With DFT-PBEsol, we obtain for Al<sub>2</sub>Se<sub>2</sub>Te in I4<sub>1</sub>md (pressurized to 8 GPa) an atomic volume of 22.6 Å^3/atom.
With DFT-PBEsol, we obtain for AgCuGa<sub>2</sub>O<sub>4</sub> in P-6m2 ((0001)-plane biaxial strain: -1.2%) (remark: without LO-TO splitting) a maximum zone-center phonon frequency (no LO-TO splitting) of 730 cm⁻¹.
Calculations on tetragonal rutile SnO<sub>2</sub> (under uniaxial strain of +1.6% in the [110] direction, other dimensions fixed) with DFT-r2SCAN yield a theoretical minimum direct band gap of 1.612 eV. In the lab, unstrained SnO2 (P42/mnm) shows a band gap of 3.5 eV (approximate).
With DFT-HSE06, we obtain for InGa<sub>2</sub>Al<sub>2</sub>As<sub>5</sub> in R3m a theoretical band gap of 1.24 eV.
Calculations on AuSn<sub>2</sub>Sb in R-3m with DFT-PBEsol yield a bulk elastic modulus of 71 GPa.
Calculations on Zr3S5Te in P3m1 with HSE06+D3(BJ) yield an atomic volume of 22.4 Å^3/atom.
Calculations on BeGa<sub>2</sub>SiN<sub>4</sub> in I-42m with PET-OMAD-S (machine-learned potential) yield a bulk elastic modulus of 200 GPa.
With DFT (LDA), we obtain for Sr<sub>4</sub>TeS<sub>3</sub> in Pm-3m (remark: doubtful: it includes the strain energy of another functional's geometry) a mixing energy relative to SrS and SrTe in the Fm-3m structure of 86.64 meV/atom.